DFT results

We ran r2SCAN on MgIn<sub>2</sub>IrO<sub>6</sub> (R3) and found that its average spin moment per Ir atom including induced moments is 0.96 μ_B.

We ran r2SCAN on FeCrO<sub>4</sub>F (C2/c) and found that its average spin moment per Fe atom including induced moments is 4.87 μ_B.